Simulation summary

Gallium on the nitrogen site (Ga_N) in GaN (charge +2, spin 1, about C3v symmetry, nucleus: Ga with 4 Ga at 2.37 to 2.59 Å, part of the defect and with the most spin) was studied in r2SCAN on HSE06 geometries (remark: the isotropic part lacks core polarization; in a test radical the isotropic part was over 25% off the all-electron value), where its isotropic ⁶⁹Ga hyperfine coupling a equals -199 MHz and its axial ⁶⁹Ga hyperfine coupling b (A∥ = a + 2b) equals -76.3 MHz.